Compound, Symmetry, Method, Average of the 10 shortest interatomic distances from the Ti site [angstrom]
Ti3PdGe2Si2, #6, DFT-PBEsol, 2.778
CoTiNi2Ge4, Pm, DFT-PBEsol, 2.662
TiW2Si3, #8, DFT (r2SCAN), 2.736